| crystal | system | method | remark | log10(R_Cu(111)/R_SiOCH) for uptake at 250 °C | log10(R_Cu(111)/R_SiOCH) for uptake at 400 °C | log10(R_Cu(111)/R_SiOCH) for uptake at 550 °C |
|---|---|---|---|---|---|---|
| bare Cu(111) versus methylated amorphous SiO2 (a model of SiOCH), with 2.8 Si-CH3 and 1.4 OH per nm² | initial uptake of SiH2I2 after the inhibitor (dimethylamino)trimethylsilane (100 Pa; a full layer wherever it stays), partial pressure of the precursor: 10 Pa | transition-state theory on optB88-vdW//r2SCAN+rVV10 (no better than guessing on published processes) | r2SCAN+rVV10 missed its lab check on sticking probabilities; first steps on ideal surfaces, not a film's selectivity; one patch of a glass that a learned potential made; the slab may have a lower form; this approach missed its lab check on selectivity; uptake on Cu(111) may be too high; uptake on SiOCH may be too low | 12.3 | 10.7 | 9.5 |